Computed values

With PBEsol on r2SCAN geometries, we obtain for vacancy-mediated Ir diffusion in cubic NiSi$_{2}$ [Fm$\bar{3}$m] (begun from Ir on an Si site and an Si vacancy, lowest pair configuration with Ir relocated to an Ni site) (remark: not checked against measurements; may not be converged with the cell's size; the host rearranges differently round the pair and the lone vacancy) a binding energy of the solute–vacancy pair (positive values mean binding) of -0.20 eV.
With r2SCAN meta-GGA, we obtain for Bi migration by the vacancy mechanism in ZrC [Fm-3m] (on Zr's site, paired with a vacancy of Zr) (remark: not checked against measurements) a binding energy of the solute–vacancy pair (positive values mean binding) of 3.17 eV.
Calculations on vacancy-mediated Fe diffusion in hexagonal MoP [P$\bar{6}$m2] (substitutional on the P site, paired with V_P) with PBEsol on r2SCAN geometries (remark: not checked against measurements) yield a binding energy of the solute–vacancy pair (positive values mean binding) of 0.00 eV.
Calculations on vacancy-mediated Li diffusion in orthorhombic TiSi$_{2}$ [Cmcm] (substituting for Si, with an Si vacancy partner, cell setting a < c < b) with PBEsol on r2SCAN geometries (remark: not checked against measurements) yield a binding energy of the solute–vacancy pair (positive values mean binding) of -0.19 eV.
With RPBE on r2SCAN geometries, we obtain for vacancy-mediated Co diffusion in orthorhombic RhSi [Pnma] (Rh sublattice, paired with V_Rh, lattice parameters b < a < c) (remark: not checked against measurements) a binding energy of the solute–vacancy pair (positive values mean binding) of 0.05 eV.
Calculations on Mo migration by the vacancy mechanism in TiSi [Pnma] (on Ti's site, paired with a vacancy of Ti, axes b < c < a) with optB86b-vdW on r2SCAN geometries (remark: not checked against measurements) yield a binding energy of the solute–vacancy pair (positive values mean binding) of 0.26 eV.
Calculations on vacancy-mediated Hf diffusion in hexagonal NbSi$_{2}$ [P6$_{2}$22] (substitutional on the Nb site, paired with V_Nb) with RPBE on r2SCAN geometries (remark: not checked against measurements) yield a binding energy of the solute–vacancy pair (positive values mean binding) of 0.12 eV.
Calculations on vacancy-mediated Co diffusion in tetragonal MoSi$_{2}$ [I4/mmm] (substitutional on the Si site, paired with V_Si) with PBEsol on r2SCAN geometries (remark: not checked against measurements; may not be converged with the cell's size; a lower resting form in this method isn't counted) yield a binding energy of the solute–vacancy pair (positive values mean binding) of 0.00 eV.
With r2SCAN meta-GGA, we obtain for vacancy-mediated Ir diffusion in cubic ScAl [Pm$\bar{3}$m] (substitutional on the Sc site, paired with V_Sc) (remark: not checked against measurements; may not be converged with the cell's size) a binding energy of the solute–vacancy pair (positive values mean binding) of 0.15 eV.
With RPBE on r2SCAN geometries, we obtain for Si migration by the vacancy mechanism in MoC [P-6m2] (on Mo's site, paired with a vacancy of Mo) (remark: not checked against measurements) a binding energy of the solute–vacancy pair (positive values mean binding) of 0.80 eV.
With RPBE on r2SCAN geometries, we obtain for vacancy-mediated Na diffusion in orthorhombic IrSi [Pnma] (Si sublattice, paired with V_Si, lattice parameters b < a < c) (remark: not checked against measurements; may not be converged with the cell's size; the host rearranges differently round the pair and the lone vacancy) a binding energy of the solute–vacancy pair (positive values mean binding) of 1.11 eV.
Calculations on vacancy-mediated Cr diffusion in hexagonal WC [P$\bar{6}$m2] (substitutional on the W site, paired with V_W) with RPBE on r2SCAN geometries (remark: not checked against measurements) yield a binding energy of the solute–vacancy pair (positive values mean binding) of 0.06 eV.
With r2SCAN meta-GGA, we obtain for vacancy-mediated Be diffusion in hexagonal V$_{2}$AlC [P6$_{3}$/mmc] (substitutional on the Al site, paired with V_Al) (remark: not checked against measurements) a binding energy of the solute–vacancy pair (positive values mean binding) of -0.07 eV.
With PBEsol on r2SCAN geometries, we obtain for vacancy-mediated Ni diffusion in hexagonal Pd$_{2}$Si [P$\bar{6}$2m] (substitutional on the Pd site, paired with V_Pd) (remark: not checked against measurements) a binding energy of the solute–vacancy pair (positive values mean binding) of 0.05 eV.
Calculations on vacancy-mediated Mg diffusion in trigonal Ni$_{2}$Al$_{3}$ [P$\bar{3}$m1] (substitutional on the Al site, paired with V_Al) with RPBE on r2SCAN geometries (remark: not checked against measurements; the host rearranges differently round the pair and the lone vacancy; in the lowest pair an atom of Ni has filled the Al vacancy and left its own site empty) yield a binding energy of the solute–vacancy pair (positive values mean binding) of 0.25 eV.
Calculations on Na migration by the vacancy mechanism in TaN [P-62m] (on Ta's site, paired with a vacancy of Ta) with RPBE on r2SCAN geometries (remark: not checked against measurements; may not be converged with the cell's size) yield a binding energy of the solute–vacancy pair (positive values mean binding) of -0.46 eV.
With optB86b-vdW on r2SCAN geometries, we obtain for vacancy-mediated Sb diffusion in cubic PtAl$_{2}$ [Fm$\bar{3}$m] (substitutional on the Al site, paired with V_Al) (remark: not checked against measurements) a binding energy of the solute–vacancy pair (positive values mean binding) of 0.35 eV.
Calculations on vacancy-mediated Ta diffusion in cubic RuTi [Pm$\bar{3}$m] (substitutional on the Ti site, paired with V_Ti) with optB86b-vdW on r2SCAN geometries (remark: not checked against measurements) yield a binding energy of the solute–vacancy pair (positive values mean binding) of 0.15 eV.
With RPBE on r2SCAN geometries, we obtain for vacancy-mediated La diffusion in trigonal Ta$_{2}$C [P$\bar{3}$m1] (substitutional on the Ta site, paired with V_Ta) (remark: not checked against measurements) a binding energy of the solute–vacancy pair (positive values mean binding) of 2.68 eV.
With RPBE on r2SCAN geometries, we obtain for Cd migration by the vacancy mechanism in HfC [Fm-3m] (on C's site, paired with a vacancy of C) (remark: not checked against measurements) a binding energy of the solute–vacancy pair (positive values mean binding) of 0.15 eV.
With optB86b-vdW on r2SCAN geometries, we obtain for vacancy-mediated Ca diffusion in cubic Mo$_{3}$Al [Pm$\bar{3}$n] (substitutional on the Mo site, paired with V_Mo) (remark: not checked against measurements) a binding energy of the solute–vacancy pair (positive values mean binding) of 1.69 eV.
With PBEsol on r2SCAN geometries, we obtain for vacancy-mediated Ga diffusion in tetragonal NbAl$_{3}$ [I4/mmm] (substitutional on the Al site, paired with V_Al) (remark: not checked against measurements) a binding energy of the solute–vacancy pair (positive values mean binding) of 0.00 eV.
With optB86b-vdW on r2SCAN geometries, we obtain for vacancy-mediated Cd diffusion in cubic OsAl [Pm$\bar{3}$m] (substitutional on the Os site, paired with V_Os) (remark: not checked against measurements) a binding energy of the solute–vacancy pair (positive values mean binding) of 0.26 eV.
Calculations on vacancy-mediated Ir diffusion in tetragonal WSi$_{2}$ [I4/mmm] (begun from Ir on an Si site and an Si vacancy, lowest pair configuration with Ir relocated to an W site) with optB86b-vdW on r2SCAN geometries (remark: not checked against measurements; may not be converged with the cell's size; the host rearranges differently round the pair and the lone vacancy) yield a binding energy of the solute–vacancy pair (positive values mean binding) of 0.72 eV.